Crystal & System & Functional & Remark & Result \\
\hline
bare Mo(110) surface & reaction acetone → C3H5O* + H* (by C-H scission), A = 1.12 nm² per cell & rev-vdW-DF2//r2SCAN+rVV10 & r2SCAN+rVV10 missed its lab check on barriers & transition-state energy (relative to the separated reactants) -1.49 eV \\
amorphous In-Ga-Zn oxide (In:Ga:Zn = 10:1:1) & O atom (bonded to 4 In; 2.65 Å from the defect) at interstitial H (charge -1; as H on metal; nearest metals In at 1.8 Å, In at 2.0 Å, Ga at 3.2 Å, In at 3.3 Å and Zn at 3.5 Å) & LAK on r2SCAN geometries & such values missed their lab check; a learned potential made the glass; usually not the lowest form at this charge & quadrupole coupling C_Q of ¹⁷O 3.11 MHz \\